Computed values

cubic CoSe2 [Pa-3] was studied in r²SCAN, where its K$_0$ equals 92 GPa.